Calculated properties

Compound	Symmetry	Case	Functional	n at 589 nm (for ħω < direct Eg)	Optical birefringence at λ = 589 nm (provided ħω is below the direct bandgap)
Hg2Nb2O6Se	C2	gap: HSE06, wavelength: 589, thickness: 500	r2SCAN with independent particles and HSE06's gap, at 589 nm	2.56	0.023
W2O5Cl2	Cmm2	gap: own, wavelength: 589, thickness: 500	r2SCAN+U+rVV10 with independent particles and r2SCAN+U+rVV10's gap, at 589 nm	3.06	1.636
Li3Al2Nb3O12	R3	gap: HSE06, wavelength: 589, thickness: 500	r2SCAN with independent particles and HSE06's gap, at 589 nm	2.16	0.009
CaTa2O6	P-31m	gap: HSE06, wavelength: 589, thickness: 500	r2SCAN with independent particles and HSE06's gap, at 589 nm	2.02	0.146